Computed values

H₂Rh₇Sn₃ in Cmmm / Meep, on r2SCAN / wire-grid extinction ratio at 193 nm 24.2 dB / wire-grid transmittance at 193 nm 28 %
MnOs₂Zr₃ in P4/mmm, gap: HSE06, wavelength: 193, period: 100, width: 30, height: 150 / Meep, on r2SCAN / wire-grid extinction ratio at 193 nm 20.2 dB / wire-grid transmittance at 193 nm 36 %